{"compound": "4H-ZnS", "space_group": "P6_3mc", "system": "(0001) biaxial strain, ε = +3.6%", "method": "MN15", "theoretical band-gap energy [eV]": 4.6, "observed": "unstrained ZnS (4H, P63mc): band gap 3.85 eV"}
{"compound": "LaPtAuIn", "space_group": "R3m", "method": "HSE06 hybrid DFT", "theoretical band-gap energy [eV]": 0.0}
{"compound": "MgPt5", "space_group": "Cmmm", "method": "r2SCAN meta-GGA", "theoretical band-gap energy [eV]": 0.0}
{"compound": "InSbS3", "space_group": "C2/m", "system": "+0.5% biaxial strain in the (100) plane", "method": "HSE06+D3(BJ)", "theoretical band-gap energy [eV]": 1.6}
{"compound": "SnTiS2Se2", "space_group": "P3m1", "method": "HSE06 hybrid DFT", "theoretical band-gap energy [eV]": 0.7}
{"compound": "AuPbSb", "space_group": "F-43m", "method": "WC", "theoretical band-gap energy [eV]": 0.0}
{"compound": "Ba2SrMn2O8", "space_group": "R-3m", "method": "MS0", "theoretical band-gap energy [eV]": 2.3}
{"compound": "rock-salt PbSe", "space_group": "Fm-3m", "method": "rVV10", "theoretical band-gap energy [eV]": 0.4, "observed": "band gap 0.27 eV (halite)"}
{"compound": "K2LaBiSe4", "space_group": "P2/m", "method": "r2SCAN meta-GGA", "theoretical band-gap energy [eV]": 2.1}
{"compound": "SrCa2Sb2", "space_group": "P-3m1", "method": "HSE06 hybrid DFT", "theoretical band-gap energy [eV]": 1.7}
{"compound": "Cd4ZnS5", "space_group": "R3m", "method": "HSE06 hybrid DFT", "theoretical band-gap energy [eV]": 2.2}
{"compound": "La3In2", "space_group": "Immm", "method": "mBEEF", "theoretical band-gap energy [eV]": 0.0}
{"compound": "LaSbS2F2", "space_group": "Pmn2_1", "system": "(001) biaxial strain, ε = +0.75%", "method": "GGA-PBEsol", "theoretical band-gap energy [eV]": 1.8}
{"compound": "Li2GeSSe2", "space_group": "Imm2", "method": "LC-ωPBE", "theoretical band-gap energy [eV]": 6.1}
{"compound": "W3Zn2CdIn6", "space_group": "Fmmm", "method": "GGA-PBEsol", "theoretical band-gap energy [eV]": 0.0}
{"compound": "cubic Na3Sb", "space_group": "Fm-3m", "system": "uniaxially strained by +1% along [001]", "method": "TPSS", "theoretical band-gap energy [eV]": 0.6, "observed": "Na3Sb (hexagonal, Na3As type, P63/mmc): band gap 1.1 eV (n-type)"}